β-Si3N4(10-10) surface terminated with 4.5 NH2 and 4.5 NH per nm², band of the bend of NH bonded to two Si (mixed with the antisymmetric Si-N stretch of NH bonded to two Si; 5 modes per cell) at the reacting site after the step N-H* + HfCl4 → N-HfCl3* + HCl, cell area 1.3 nm² by PBEsol (remark: not checked against measurements; the product may have lower forms; rough, from few k-points) => IIR per cell (in-plane, x + y) 1300 km/mol
fluorinated monoclinic HfO2(-111) at a coverage of 18.3 F nm⁻², one impact of a neutral 50 eV Ar atom, off-normal angle 75°, line of incidence missing F at 0.6 Å above the top by 1.62 Å and F at 1.8 Å above the top by 1.93 Å, substrate at 0 K, z measured downward from the highest host atom, z < 0 above by r2SCAN molecular dynamics (remark: one trajectory, not a mean) => total kinetic energy of the slab atoms after 154.1 fs 6.01 eV, total kinetic energy of the slab atoms after 237.7 fs 4.80 eV
alpha-Al2O3 [R-3c], interstitial Ru, charge -1, spin 1/2, about C1 symmetry, nucleus: O with 3 Al at 1.86 to 2.01 Å and 1 Ru at 2.01 Å, 2.01 Å from the atom with the most spin by r2SCAN on HSE06 geometries (remark: this charge is never the stable one) => integrated spin magnetization in the atom's Voronoi volume 0.029 electrons
*PtF6 + *Zn → *PtF5 + *ZnF on Pt(111) by harmonic transition-state theory on rev-vdW-DF2 (remark: this method missed its lab check on barriers; a lower minimum than the products' lies just after the saddle; no saddle was found on the path) => log10 of the reverse rate constant in s⁻¹ at 300 °C, per site at unit coverages -0.9
gaseous Mo(C5H8N2)(CO)5 (C5H8N2 has SMILES Cn1[c-][n+](C)cc1), from the crystal with space group Cc, 4 formula units per primitive cell, hypothetical packing copied from the Cr analogue by rev-vdW-DF2 => dipole moment μ 8.33 D, lowest harmonic wavenumber 23 1/cm, average length of the Mo–C bonds 2.075 Å
layered hexagonal (held flat) ZnO with Li on 16.7% of the cation sites and Sc on 16.7% of the cation sites, stress-free, one quasi-random Zn32Li8Sc8O48 cell by LDA (remark: not checked against measurements) => relative energy with respect to the wurtzite phase 26.6 meV per formula unit
hafnon (hafnium silicate), pair made of an O monovacancy and a Ti-on-Hf substitution (VO–TiHf), charge state -2, S = 1, approximately Cs symmetry by r2SCAN on HSE06 geometries => N↑ − N↓ summed over all Hf atoms 0.11 electrons, N↑ − N↓ summed over all O atoms 0.23 electrons, N↑ − N↓ summed over all Si atoms 0.07 electrons, N↑ − N↓ summed over all Ti atoms 1.59 electrons
MgO [Fm-3m], Li on Mg's site next to a vacancy of Mg, charge -1, spin 1, about C2v symmetry, nucleus: O with 5 Mg at 2.02 to 2.07 Å, 3.06 Å from the atom with the most spin, mean of 2 alike by HSE06 => PAW-sphere p spin population of the atom 0.056 electrons
O diffusion in Rh (bulk) by RPBE (remark: the same calculation in r2SCAN missed its lab check) => Q (formation + migration) 1.33 eV
hexagonal YMg2Cu9 [#194], r2SCAN-relaxed structure by r2SCAN + SOC + Boltzmann transport with a constant mean free path (remark: the same calculation in r2SCAN missed its lab check; so anisotropic that a polycrystal's value can lie far from the mean) => Hall carrier density at 295 K from the absolute value of the average Hall coefficient 7.84 ×10²² cm⁻³, carrier Hall mobility normalised to a mean free path of 1 nm at 295 K 0.602 cm² V⁻¹ s⁻¹
α-quartz silica [#154], pair made of a Zr-on-Si substitution and a S-on-O substitution (ZrSi–SO), charge +3, spin 1/2, about C1 symmetry, nucleus: Zr with 6 O at 1.88 to 2.63 Å, part of the defect, 3.82 Å from the atom with the most spin by PBEsol on HSE06 geometries (remark: the isotropic part lacks core polarization) => b(⁹¹Zr) (axial hf coupling, A∥ = a + 2b) -0.35 MHz
copper (Cu) [#225], ordered alloy with Ga substituting for 1 of 16 Cu atoms, Cu15Ga (neutral, Im-3m), loaded in tension along [110] with the transverse and shear stresses relaxed by r2SCAN => ΔV/V0 at 8.1% tensile strain 1.4 %, ΔV/V0 at 8.8% tensile strain 1.4 %, ΔV/V0 at 10% tensile strain 1.3 %